| Formula | System | Theory | Remark | Zn 1s binding energy shift without final-state effects, relative to the Zn average in the defect-free film [eV] | Initial-state Zn 1s core-level binding energy shift relative to the same atom in the defect-free structure [eV] |
|---|---|---|---|---|---|
| amorphous InGaZnO4 | Zn atom (bonded to 4 O; 3.75 Å from the defect) at an O vacancy holding one H (charge +1; as H on metal; the missing O was bonded to 1 In, 1 Ga and 1 Zn; nearest metals In at 1.9 Å, Ga at 2.3 Å, Zn at 2.4 Å, In at 2.8 Å and In at 3.4 Å) | r2SCAN meta-GGA | not checked against measurements; a learned potential made the glass; without the cell's charged background, about 0.2 eV higher per unit of positive charge; with the core hole its sign may differ | -0.48 | 0.03 |